Simulation summary

A La-for-Zr substitution complexed with an O vacancy defect in monoclinic ZrO2 (space group P21/c) (charge +2, spin 1/2, on the O site with 3 Zr at a mean 2.09 Å, about C1 symmetry, nucleus: Zr with 7 O at 2.04 to 2.25 Å, 2.21 Å from the atom with the most spin) was studied in HSE06 (remark: the isotropic part is numerically unsure by about 3 MHz; the isotropic part lacks core polarization), where its ⁹¹Zr isotropic hyperfine coupling constant equals 8.83 MHz.
Al on Zr's site next to Y on Hf's site in HfZrO4 (space group Pc) (polar orthorhombic phase, Hf and Zr in alternate (001) planes, charge -1, spin 1/2, about C1 symmetry, nucleus: Zr with 7 O at 2.03 to 2.31 Å, 4.67 Å from the atom with the most spin) was studied in PBEsol on HSE06 geometries (remark: this charge is never the stable one; the isotropic part is numerically unsure by about 3 MHz; the isotropic part lacks core polarization), where its ⁹¹Zr isotropic hyperfine coupling constant equals -2.76 MHz.